Crystal & Symmetry & Theory & Calculated band-gap energy [eV] \\
\hline
LiBC$_4$P$_4$ & P-43m & hybrid DFT (HSE06) & 4.06 \\